Relaxed structures from a DFT study of CH3CHOH adsorbed on Ir(111) precovered with 1.9 (MeCp) per nm²

They can include metastable forms and reference structures, such as a clean host or a free molecule. Learned potentials proposed many of the starting structures, and made any amorphous part.

A slab (C20H26Ir150O), relaxed in rev-vdW-DF2 with the first 100 atoms held:
197
Lattice="13.643 0 0 -6.8215 11.8152 0 0 0 27.5" pbc="T T F"
Ir 1.364 0.788 6
Ir 4.093 0.788 6
Ir 6.821 0.788 6
Ir 9.55 0.788 6
Ir 12.279 0.788 6
Ir 0 3.151 6
Ir 2.729 3.151 6
Ir 5.457 3.151 6
Ir 8.186 3.151 6
Ir 10.914 3.151 6
Ir -1.364 5.514 6
Ir 1.364 5.514 6
Ir 4.093 5.514 6
Ir 6.822 5.514 6
Ir 9.55 5.514 6
Ir -2.729 7.877 6
Ir 0 7.877 6
Ir 2.729 7.877 6
Ir 5.457 7.877 6
Ir 8.186 7.877 6
Ir -4.093 10.24 6
Ir -1.364 10.24 6
Ir 1.364 10.24 6
Ir 4.093 10.24 6
Ir 6.822 10.24 6
Ir 0 0 8.228
Ir 2.729 0 8.228
Ir 5.457 0 8.228
Ir 8.186 0 8.228
Ir 10.914 0 8.228
Ir -1.364 2.363 8.228
Ir 1.364 2.363 8.228
Ir 4.093 2.363 8.228
Ir 6.822 2.363 8.228
Ir 9.55 2.363 8.228
Ir -2.729 4.726 8.228
Ir 0 4.726 8.228
Ir 2.729 4.726 8.228
Ir 5.457 4.726 8.228
Ir 8.186 4.726 8.228
Ir -4.093 7.089 8.228
Ir -1.364 7.089 8.228
Ir 1.364 7.089 8.228
Ir 4.093 7.089 8.228
Ir 6.821 7.089 8.228
Ir -5.457 9.452 8.228
Ir -2.729 9.452 8.228
Ir 0 9.452 8.228
Ir 2.729 9.452 8.228
Ir 5.457 9.452 8.228
Ir 0 1.575 10.456
Ir 2.729 1.575 10.456
Ir 5.457 1.575 10.456
Ir 8.186 1.575 10.456
Ir 10.914 1.575 10.456
Ir -1.364 3.938 10.456
Ir 1.364 3.938 10.456
Ir 4.093 3.938 10.456
Ir 6.822 3.938 10.456
Ir 9.55 3.938 10.456
Ir -2.729 6.301 10.456
Ir 0 6.301 10.456
Ir 2.729 6.301 10.456
Ir 5.457 6.301 10.456
Ir 8.186 6.301 10.456
Ir -4.093 8.665 10.456
Ir -1.364 8.665 10.456
Ir 1.364 8.665 10.456
Ir 4.093 8.665 10.456
Ir 6.821 8.665 10.456
Ir -5.457 11.027 10.456
Ir -2.729 11.027 10.456
Ir 0 11.027 10.456
Ir 2.729 11.027 10.456
Ir 5.457 11.027 10.456
Ir 1.364 0.788 12.684
Ir 4.093 0.788 12.684
Ir 6.821 0.788 12.684
Ir 9.55 0.788 12.684
Ir 12.279 0.788 12.684
Ir 0 3.151 12.684
Ir 2.729 3.151 12.684
Ir 5.457 3.151 12.684
Ir 8.186 3.151 12.684
Ir 10.914 3.151 12.684
Ir -1.364 5.514 12.684
Ir 1.364 5.514 12.684
Ir 4.093 5.514 12.684
Ir 6.822 5.514 12.684
Ir 9.55 5.514 12.684
Ir -2.729 7.877 12.684
Ir 0 7.877 12.684
Ir 2.729 7.877 12.684
Ir 5.457 7.877 12.684
Ir 8.186 7.877 12.684
Ir -4.093 10.24 12.684
Ir -1.364 10.24 12.684
Ir 1.364 10.24 12.684
Ir 4.093 10.24 12.684
Ir 6.822 10.24 12.684
Ir 0.004 0.024 14.909
Ir 5.455 0.003 14.911
Ir 10.914 0.018 14.906
Ir -1.363 2.361 14.91
Ir 1.353 2.355 14.917
Ir 4.109 2.351 14.909
Ir 6.81 2.361 14.914
Ir 9.56 2.353 14.924
Ir -2.723 4.722 14.898
Ir -0.002 4.728 14.911
Ir 2.725 4.743 14.911
Ir 5.459 4.719 14.875
Ir 8.19 4.732 14.898
Ir -1.357 7.09 14.9
Ir 1.363 7.091 14.911
Ir 4.068 7.08 14.903
Ir 6.827 7.081 14.889
Ir 9.542 7.08 14.903
Ir -5.453 9.45 14.895
Ir 2.713 9.444 14.9
Ir 5.469 9.445 14.934
Ir -2.722 9.469 14.902
Ir 0.014 9.46 14.932
Ir -4.072 11.808 14.904
Ir 1.36 11.814 14.897
Ir 2.712 1.58 17.043
Ir 1.401 3.92 17.038
Ir 5.45 6.277 17.043
Ir -1.402 8.646 17.034
Ir 4.107 8.686 17.044
Ir 5.456 11.004 17.05
Ir 8.194 1.591 17.057
Ir -1.38 3.956 17.131
Ir 4.111 3.958 17.059
Ir 6.823 3.973 17.075
Ir 9.52 3.972 17.056
Ir -2.74 6.302 17.066
Ir -0.027 6.301 17.134
Ir -4.082 8.674 17.061
Ir 6.804 8.66 17.104
Ir -5.458 11.011 17.064
Ir 0.016 11.045 17.133
Ir 2.717 11.035 17.059
Ir 8.178 6.324 17.236
Ir 0.016 1.566 17.285
Ir 5.46 1.627 17.304
Ir 10.875 1.572 17.3
Ir 2.757 6.28 17.31
Ir 1.368 8.681 17.277
Ir -2.75 11.026 17.296
C -1.371 3.407 19.183
C 0.463 6.571 19.181
C -0.472 11.31 19.186
C 4.014 0.026 19.327
C 6.173 0.975 19.279
C -0.634 1.129 19.323
C -0.186 2.495 19.269
C 11.089 2.499 19.28
C 1.838 5.994 19.282
C 7.849 6.784 19.257
C 0.668 8.05 19.26
O 7.319 8.166 19.344
C 2.075 8.341 19.322
H 8.103 8.767 19.309
C -1.863 10.756 19.276
C 11.511 1.124 19.367
C 4.775 1.317 19.367
C 2.823 7.044 19.371
H 6.999 6.173 19.593
H 6.961 1.617 19.681
H 0.767 2.832 19.68
H 10.138 2.851 19.687
H 2.01 5 19.702
H -0.103 8.701 19.67
H -2.068 9.768 19.693
H -0.066 0.314 19.777
H 3.244 2.769 19.849
H -1.375 4.298 19.823
H -0.316 6.145 19.826
H 2.495 9.24 19.778
H 0.299 10.865 19.83
H -3.797 11.766 19.783
H -3.766 7.25 19.886
H 4.83 7.695 19.883
H 4.278 10.877 19.874
H 9.698 0.156 20.033
H 4.911 3.353 20.07
H 4.545 5.945 20.064
C 10.787 0.075 20.168
C 4.255 2.477 20.173
H 9.357 5.583 20.203
C 9.022 6.631 20.204
C 4.088 6.938 20.179
H 11.019 0.21 21.241
H 4.21 2.192 21.241
H 8.73 6.912 21.233
H 3.849 7.09 21.248

A slab (C20H26Ir150O), relaxed in rev-vdW-DF2 with the first 100 atoms held:
197
Lattice="13.643 0 0 -6.8215 11.8152 0 0 0 27.5" pbc="T T F"
Ir 1.364 0.788 6
Ir 4.093 0.788 6
Ir 6.821 0.788 6
Ir 9.55 0.788 6
Ir 12.279 0.788 6
Ir 0 3.151 6
Ir 2.729 3.151 6
Ir 5.457 3.151 6
Ir 8.186 3.151 6
Ir 10.914 3.151 6
Ir -1.364 5.514 6
Ir 1.364 5.514 6
Ir 4.093 5.514 6
Ir 6.822 5.514 6
Ir 9.55 5.514 6
Ir -2.729 7.877 6
Ir 0 7.877 6
Ir 2.729 7.877 6
Ir 5.457 7.877 6
Ir 8.186 7.877 6
Ir -4.093 10.24 6
Ir -1.364 10.24 6
Ir 1.364 10.24 6
Ir 4.093 10.24 6
Ir 6.822 10.24 6
Ir 0 0 8.228
Ir 2.729 0 8.228
Ir 5.457 0 8.228
Ir 8.186 0 8.228
Ir 10.914 0 8.228
Ir -1.364 2.363 8.228
Ir 1.364 2.363 8.228
Ir 4.093 2.363 8.228
Ir 6.822 2.363 8.228
Ir 9.55 2.363 8.228
Ir -2.729 4.726 8.228
Ir 0 4.726 8.228
Ir 2.729 4.726 8.228
Ir 5.457 4.726 8.228
Ir 8.186 4.726 8.228
Ir -4.093 7.089 8.228
Ir -1.364 7.089 8.228
Ir 1.364 7.089 8.228
Ir 4.093 7.089 8.228
Ir 6.821 7.089 8.228
Ir -5.457 9.452 8.228
Ir -2.729 9.452 8.228
Ir 0 9.452 8.228
Ir 2.729 9.452 8.228
Ir 5.457 9.452 8.228
Ir 0 1.575 10.456
Ir 2.729 1.575 10.456
Ir 5.457 1.575 10.456
Ir 8.186 1.575 10.456
Ir 10.914 1.575 10.456
Ir -1.364 3.938 10.456
Ir 1.364 3.938 10.456
Ir 4.093 3.938 10.456
Ir 6.822 3.938 10.456
Ir 9.55 3.938 10.456
Ir -2.729 6.301 10.456
Ir 0 6.301 10.456
Ir 2.729 6.301 10.456
Ir 5.457 6.301 10.456
Ir 8.186 6.301 10.456
Ir -4.093 8.665 10.456
Ir -1.364 8.665 10.456
Ir 1.364 8.665 10.456
Ir 4.093 8.665 10.456
Ir 6.821 8.665 10.456
Ir -5.457 11.027 10.456
Ir -2.729 11.027 10.456
Ir 0 11.027 10.456
Ir 2.729 11.027 10.456
Ir 5.457 11.027 10.456
Ir 1.364 0.788 12.684
Ir 4.093 0.788 12.684
Ir 6.821 0.788 12.684
Ir 9.55 0.788 12.684
Ir 12.279 0.788 12.684
Ir 0 3.151 12.684
Ir 2.729 3.151 12.684
Ir 5.457 3.151 12.684
Ir 8.186 3.151 12.684
Ir 10.914 3.151 12.684
Ir -1.364 5.514 12.684
Ir 1.364 5.514 12.684
Ir 4.093 5.514 12.684
Ir 6.822 5.514 12.684
Ir 9.55 5.514 12.684
Ir -2.729 7.877 12.684
Ir 0 7.877 12.684
Ir 2.729 7.877 12.684
Ir 5.457 7.877 12.684
Ir 8.186 7.877 12.684
Ir -4.093 10.24 12.684
Ir -1.364 10.24 12.684
Ir 1.364 10.24 12.684
Ir 4.093 10.24 12.684
Ir 6.822 10.24 12.684
Ir 0.007 0.016 14.911
Ir 2.735 0.002 14.913
Ir 8.183 0.012 14.914
Ir 10.913 0.003 14.879
Ir -1.341 2.352 14.904
Ir 1.366 2.365 14.91
Ir 4.093 2.353 14.916
Ir 6.821 2.361 14.913
Ir 9.53 2.353 14.9
Ir -2.729 4.728 14.9
Ir 0.021 4.716 14.902
Ir 2.721 4.719 14.918
Ir 5.47 4.711 14.906
Ir 8.166 4.712 14.902
Ir -4.091 7.108 14.902
Ir -1.363 7.113 14.905
Ir 1.368 7.088 14.886
Ir 4.094 7.102 14.903
Ir 6.825 7.094 14.895
Ir -0.013 9.445 14.92
Ir 2.734 9.449 14.897
Ir 8.187 9.438 14.947
Ir -2.731 9.452 14.91
Ir 5.45 9.454 14.897
Ir -1.366 11.814 14.917
Ir -1.39 3.962 17.039
Ir 4.101 3.975 17.038
Ir 9.583 3.954 17.041
Ir -2.73 6.266 17.044
Ir -5.488 11.021 17.041
Ir 0.04 11.001 17.043
Ir 2.732 1.574 17.127
Ir 5.456 1.571 17.126
Ir 10.912 1.558 17.055
Ir 0.022 6.311 17.058
Ir 2.727 6.326 17.078
Ir 5.459 6.29 17.058
Ir 8.174 6.304 17.064
Ir 1.393 8.649 17.077
Ir 6.802 8.664 17.1
Ir -2.73 11.028 17.127
Ir 2.754 11.014 17.068
Ir 5.436 11.052 17.058
Ir 4.107 8.66 17.25
Ir -0.032 1.566 17.305
Ir 8.218 1.552 17.279
Ir 1.368 3.976 17.284
Ir 6.825 3.969 17.315
Ir -4.109 8.646 17.278
Ir -1.323 8.645 17.309
C 5.94 1.821 19.18
C 2.264 1.865 19.179
C -2.754 10.478 19.18
C 7.32 1.249 19.262
C 0.888 1.289 19.279
C 8.282 2.316 19.319
C 2.062 3.346 19.267
C 6.137 3.301 19.287
C 0.655 3.637 19.321
H 6.255 7.521 19.319
C -3.463 8.193 19.318
C 4.679 8.74 19.269
C -3.929 9.552 19.265
C -1.559 9.583 19.282
C -0.096 2.341 19.364
C 7.542 3.617 19.371
C -1.966 8.203 19.368
O 6.141 8.501 19.359
H 4.581 9.787 19.591
H 7.508 0.25 19.661
H 0.715 0.294 19.697
H 5.366 3.947 19.713
H 2.829 4.008 19.673
H -4.893 9.87 19.668
H -0.614 9.939 19.699
H 3.034 1.429 19.828
H 5.176 1.373 19.828
H 9.27 2.221 19.774
H 0.238 4.536 19.778
H -4.027 7.375 19.77
H -2.769 11.363 19.828
H 11.555 3.009 19.874
H 9.12 5.01 19.874
H -1.536 6.147 19.878
H 4.076 6.757 19.918
H 11.809 1.252 20.046
H 7.473 5.646 20.117
H -0.148 7.254 20.051
C 12.281 2.237 20.172
C 8.101 4.746 20.195
C -1.237 7.164 20.177
C 3.96 7.81 20.225
H 2.884 8.037 20.217
H -1.124 2.38 21.243
H -1.481 7.296 21.248
H 8.138 4.439 21.257
H 4.346 7.934 21.253

A slab (C20H26Ir150O), relaxed in rev-vdW-DF2 with the first 100 atoms held:
197
Lattice="13.643 0 0 -6.8215 11.8152 0 0 0 27.5" pbc="T T F"
Ir 1.364 0.788 6
Ir 4.093 0.788 6
Ir 6.821 0.788 6
Ir 9.55 0.788 6
Ir 12.279 0.788 6
Ir 0 3.151 6
Ir 2.729 3.151 6
Ir 5.457 3.151 6
Ir 8.186 3.151 6
Ir 10.914 3.151 6
Ir -1.364 5.514 6
Ir 1.364 5.514 6
Ir 4.093 5.514 6
Ir 6.822 5.514 6
Ir 9.55 5.514 6
Ir -2.729 7.877 6
Ir 0 7.877 6
Ir 2.729 7.877 6
Ir 5.457 7.877 6
Ir 8.186 7.877 6
Ir -4.093 10.24 6
Ir -1.364 10.24 6
Ir 1.364 10.24 6
Ir 4.093 10.24 6
Ir 6.822 10.24 6
Ir 0 0 8.228
Ir 2.729 0 8.228
Ir 5.457 0 8.228
Ir 8.186 0 8.228
Ir 10.914 0 8.228
Ir -1.364 2.363 8.228
Ir 1.364 2.363 8.228
Ir 4.093 2.363 8.228
Ir 6.822 2.363 8.228
Ir 9.55 2.363 8.228
Ir -2.729 4.726 8.228
Ir 0 4.726 8.228
Ir 2.729 4.726 8.228
Ir 5.457 4.726 8.228
Ir 8.186 4.726 8.228
Ir -4.093 7.089 8.228
Ir -1.364 7.089 8.228
Ir 1.364 7.089 8.228
Ir 4.093 7.089 8.228
Ir 6.821 7.089 8.228
Ir -5.457 9.452 8.228
Ir -2.729 9.452 8.228
Ir 0 9.452 8.228
Ir 2.729 9.452 8.228
Ir 5.457 9.452 8.228
Ir 0 1.575 10.456
Ir 2.729 1.575 10.456
Ir 5.457 1.575 10.456
Ir 8.186 1.575 10.456
Ir 10.914 1.575 10.456
Ir -1.364 3.938 10.456
Ir 1.364 3.938 10.456
Ir 4.093 3.938 10.456
Ir 6.822 3.938 10.456
Ir 9.55 3.938 10.456
Ir -2.729 6.301 10.456
Ir 0 6.301 10.456
Ir 2.729 6.301 10.456
Ir 5.457 6.301 10.456
Ir 8.186 6.301 10.456
Ir -4.093 8.665 10.456
Ir -1.364 8.665 10.456
Ir 1.364 8.665 10.456
Ir 4.093 8.665 10.456
Ir 6.821 8.665 10.456
Ir -5.457 11.027 10.456
Ir -2.729 11.027 10.456
Ir 0 11.027 10.456
Ir 2.729 11.027 10.456
Ir 5.457 11.027 10.456
Ir 1.364 0.788 12.684
Ir 4.093 0.788 12.684
Ir 6.821 0.788 12.684
Ir 9.55 0.788 12.684
Ir 12.279 0.788 12.684
Ir 0 3.151 12.684
Ir 2.729 3.151 12.684
Ir 5.457 3.151 12.684
Ir 8.186 3.151 12.684
Ir 10.914 3.151 12.684
Ir -1.364 5.514 12.684
Ir 1.364 5.514 12.684
Ir 4.093 5.514 12.684
Ir 6.822 5.514 12.684
Ir 9.55 5.514 12.684
Ir -2.729 7.877 12.684
Ir 0 7.877 12.684
Ir 2.729 7.877 12.684
Ir 5.457 7.877 12.684
Ir 8.186 7.877 12.684
Ir -4.093 10.24 12.684
Ir -1.364 10.24 12.684
Ir 1.364 10.24 12.684
Ir 4.093 10.24 12.684
Ir 6.822 10.24 12.684
Ir 0 0.016 14.907
Ir 2.727 0.008 14.893
Ir 5.457 0.015 14.898
Ir 8.187 -0.001 14.883
Ir 10.916 0.017 14.907
Ir 1.363 2.349 14.949
Ir -1.362 2.361 14.909
Ir 4.102 2.367 14.896
Ir 6.811 2.364 14.902
Ir 9.56 2.35 14.923
Ir -2.723 4.719 14.897
Ir -0.007 4.729 14.925
Ir 2.722 4.737 14.899
Ir 5.464 4.735 14.89
Ir 8.191 4.739 14.917
Ir -1.344 7.072 14.906
Ir 1.362 7.09 14.909
Ir 4.091 7.086 14.911
Ir 6.824 7.092 14.909
Ir 9.533 7.074 14.91
Ir -2.73 9.441 14.884
Ir 0.02 9.439 14.909
Ir 2.717 9.445 14.91
Ir 8.166 9.44 14.902
Ir 5.468 9.45 14.92
Ir 1.394 3.931 17.041
Ir -4.065 8.684 17.044
Ir -1.4 8.678 17.036
Ir 4.086 8.707 17.037
Ir 5.457 11.017 17.047
Ir 2.739 1.579 17.102
Ir 8.149 1.557 17.079
Ir -1.383 3.947 17.136
Ir 6.817 3.904 17.051
Ir 9.531 3.944 17.055
Ir 4.096 3.957 17.052
Ir -2.73 6.29 17.056
Ir 2.739 6.295 17.135
Ir 5.451 6.287 17.127
Ir -5.436 11.031 17.065
Ir -2.724 10.991 17.052
Ir 2.696 11.042 17.067
Ir -0.006 11.052 17.065
Ir 5.434 1.571 17.249
Ir 0.005 1.556 17.288
Ir 10.861 1.562 17.309
Ir -0.021 6.307 17.283
Ir 8.21 6.279 17.302
Ir 1.358 8.714 17.307
Ir 6.817 8.691 17.276
C -1.356 3.387 19.189
C 2.265 6.589 19.182
C 5.917 6.575 19.179
H 3.24 0.367 19.265
C 12.982 1.096 19.325
O 3.393 1.34 19.344
C 4.867 1.537 19.274
C -0.184 2.453 19.273
C 11.089 2.499 19.286
C 0.886 6.019 19.265
C 7.294 6.002 19.28
C -0.076 7.087 19.322
C 2.07 8.068 19.28
C 6.118 8.057 19.262
C 7.525 8.349 19.316
C 11.485 1.117 19.373
C 8.276 7.053 19.363
C 0.666 8.389 19.368
H 5.326 0.642 19.723
H 0.783 2.756 19.682
H 10.142 2.866 19.69
H 4.66 3.655 19.69
H 0.716 5.025 19.677
H 7.464 5.005 19.691
H 2.841 8.718 19.699
H 5.35 8.716 19.672
H -0.101 0.273 19.773
H -1.35 4.276 19.834
H 3.028 6.133 19.826
H 5.147 6.132 19.824
H -1.063 6.996 19.781
H 7.947 9.25 19.767
H 4.161 10.882 19.85
H -3.372 7.721 19.868
H -0.909 9.787 19.87
H 10.014 5.963 20.037
H 9.651 0.226 20.081
C 5.166 2.764 20.104
H 6.249 2.955 20.099
H 0.738 10.437 20.054
C 10.738 0.089 20.178
C 9.544 6.949 20.167
C 0.119 9.536 20.174
H 4.827 2.619 21.146
H 11.012 0.186 21.245
H 9.311 7.089 21.239
H 0.107 9.257 21.244

A slab (C20H26Ir150O), relaxed in rev-vdW-DF2 with the first 100 atoms held:
197
Lattice="13.643 0 0 -6.8215 11.8152 0 0 0 27.5" pbc="T T F"
Ir 1.364 0.788 6
Ir 4.093 0.788 6
Ir 6.821 0.788 6
Ir 9.55 0.788 6
Ir 12.279 0.788 6
Ir 0 3.151 6
Ir 2.729 3.151 6
Ir 5.457 3.151 6
Ir 8.186 3.151 6
Ir 10.914 3.151 6
Ir -1.364 5.514 6
Ir 1.364 5.514 6
Ir 4.093 5.514 6
Ir 6.822 5.514 6
Ir 9.55 5.514 6
Ir -2.729 7.877 6
Ir 0 7.877 6
Ir 2.729 7.877 6
Ir 5.457 7.877 6
Ir 8.186 7.877 6
Ir -4.093 10.24 6
Ir -1.364 10.24 6
Ir 1.364 10.24 6
Ir 4.093 10.24 6
Ir 6.822 10.24 6
Ir 0 0 8.228
Ir 2.729 0 8.228
Ir 5.457 0 8.228
Ir 8.186 0 8.228
Ir 10.914 0 8.228
Ir -1.364 2.363 8.228
Ir 1.364 2.363 8.228
Ir 4.093 2.363 8.228
Ir 6.822 2.363 8.228
Ir 9.55 2.363 8.228
Ir -2.729 4.726 8.228
Ir 0 4.726 8.228
Ir 2.729 4.726 8.228
Ir 5.457 4.726 8.228
Ir 8.186 4.726 8.228
Ir -4.093 7.089 8.228
Ir -1.364 7.089 8.228
Ir 1.364 7.089 8.228
Ir 4.093 7.089 8.228
Ir 6.821 7.089 8.228
Ir -5.457 9.452 8.228
Ir -2.729 9.452 8.228
Ir 0 9.452 8.228
Ir 2.729 9.452 8.228
Ir 5.457 9.452 8.228
Ir 0 1.575 10.456
Ir 2.729 1.575 10.456
Ir 5.457 1.575 10.456
Ir 8.186 1.575 10.456
Ir 10.914 1.575 10.456
Ir -1.364 3.938 10.456
Ir 1.364 3.938 10.456
Ir 4.093 3.938 10.456
Ir 6.822 3.938 10.456
Ir 9.55 3.938 10.456
Ir -2.729 6.301 10.456
Ir 0 6.301 10.456
Ir 2.729 6.301 10.456
Ir 5.457 6.301 10.456
Ir 8.186 6.301 10.456
Ir -4.093 8.665 10.456
Ir -1.364 8.665 10.456
Ir 1.364 8.665 10.456
Ir 4.093 8.665 10.456
Ir 6.821 8.665 10.456
Ir -5.457 11.027 10.456
Ir -2.729 11.027 10.456
Ir 0 11.027 10.456
Ir 2.729 11.027 10.456
Ir 5.457 11.027 10.456
Ir 1.364 0.788 12.684
Ir 4.093 0.788 12.684
Ir 6.821 0.788 12.684
Ir 9.55 0.788 12.684
Ir 12.279 0.788 12.684
Ir 0 3.151 12.684
Ir 2.729 3.151 12.684
Ir 5.457 3.151 12.684
Ir 8.186 3.151 12.684
Ir 10.914 3.151 12.684
Ir -1.364 5.514 12.684
Ir 1.364 5.514 12.684
Ir 4.093 5.514 12.684
Ir 6.822 5.514 12.684
Ir 9.55 5.514 12.684
Ir -2.729 7.877 12.684
Ir 0 7.877 12.684
Ir 2.729 7.877 12.684
Ir 5.457 7.877 12.684
Ir 8.186 7.877 12.684
Ir -4.093 10.24 12.684
Ir -1.364 10.24 12.684
Ir 1.364 10.24 12.684
Ir 4.093 10.24 12.684
Ir 6.822 10.24 12.684
Ir 13.64 0 14.919
Ir -1.355 2.367 14.92
Ir 1.356 2.358 14.895
Ir 4.086 2.378 14.912
Ir 6.817 2.365 14.891
Ir 9.555 2.361 14.885
Ir -2.716 4.722 14.9
Ir -0.009 4.715 14.908
Ir 2.745 4.715 14.917
Ir 5.45 4.728 14.908
Ir 8.177 4.727 14.893
Ir -4.094 7.092 14.891
Ir -1.363 7.101 14.906
Ir 1.363 7.093 14.906
Ir 4.107 7.078 14.91
Ir 6.804 7.093 14.912
Ir -2.714 9.449 14.899
Ir 2.723 9.448 14.901
Ir -5.459 9.47 14.902
Ir -0.003 9.454 14.91
Ir 5.458 9.466 14.905
Ir -4.109 11.802 14.924
Ir -1.355 11.813 14.906
Ir 1.345 11.81 14.913
Ir 4.103 11.804 14.918
Ir 5.458 1.57 17.047
Ir 2.704 6.313 17.05
Ir 8.214 6.325 17.045
Ir -2.741 11.033 17.042
Ir 2.738 1.591 17.056
Ir 8.191 1.595 17.067
Ir 10.875 1.598 17.051
Ir 1.35 3.936 17.072
Ir 6.85 3.929 17.118
Ir 9.543 3.93 17.057
Ir -2.755 6.31 17.063
Ir 0 6.274 17.052
Ir -4.095 8.653 17.058
Ir 4.078 8.667 17.061
Ir 6.829 8.652 17.05
Ir 2.738 11.036 17.055
Ir 0.017 1.6 17.158
Ir -1.403 3.967 17.25
Ir 1.393 8.655 17.161
Ir 4.068 3.931 17.321
Ir 5.461 6.325 17.277
Ir -1.379 8.64 17.265
Ir -5.43 11.03 17.303
Ir 5.42 11.03 17.257
Ir -0.002 11.06 17.269
C 0.022 0.974 19.204
C 6.438 4.214 19.172
C 0.902 8.975 19.215
C 1.181 0.02 19.33
C 12.442 0.114 19.26
C 5.071 3.631 19.279
C 6.232 5.692 19.257
C 4.825 5.977 19.332
C -0.475 8.372 19.262
C -1.468 9.411 19.308
C 0.655 10.459 19.254
C 6.005 10.543 19.297
C 7.491 10.488 19.313
C -0.759 10.722 19.303
C -1.533 4.071 19.381
H 0.384 4.403 19.365
C 4.083 4.674 19.391
H 7.011 6.355 19.638
H 11.495 0.49 19.651
H 2.847 1.35 19.705
H 4.917 2.63 19.69
H -1.555 3.003 19.662
H 9.98 4.26 19.73
H -2.799 5.82 19.676
H -0.623 7.366 19.663
H 5.399 9.747 19.733
H 1.406 11.132 19.674
H -1.199 11.617 19.745
H 7.233 3.771 19.784
H 4.409 6.872 19.797
H -2.456 9.291 19.756
H 8.025 9.642 19.751
H 0.051 1.846 19.872
O -0.373 4.694 19.924
C -2.724 4.766 20.005
H 2.114 5.316 20.013
C 2.401 0.424 20.109
H 2.029 7.367 20.124
H 2.887 8.928 20.074
H -3.65 11.456 20.084
H 2.398 3.564 20.167
C 1.904 8.453 20.224
C 2.864 4.554 20.26
H -2.618 4.754 21.106
H 2.116 0.612 21.161
H 3.154 4.701 21.318
H 1.563 8.669 21.255
